r2SCAN + transition-state theory with r2SCAN vibrations predicts that CaSi2 (R-3m, #166) (stoichiometric composition) (remark: this method missed its lab check on diffusion in compounds; a lower path may exist) has a Arrhenius activation energy at 300 °C of the net-transport (not tracer) diffusivity of Ca (in the basal plane) of 2.21 eV, a log10 of the net-transport (not tracer) diffusivity of Ca in cm²/s at 100 °C (in the basal plane) of -30.3, a log10 of the net-transport (not tracer) diffusivity of Ca in cm²/s at 300 °C (in the basal plane) of -19.9, a log10 of the net-transport (not tracer) diffusivity of Ca in cm²/s at 400 °C (in the basal plane) of -17.0, a prefactor of the net-transport (not tracer) diffusivity of Ca (in the basal plane) of 0.3 cm²/s and an activation volume of the net-transport (not tracer) diffusivity of Ca (in the basal plane) of 0.88 atomic volumes.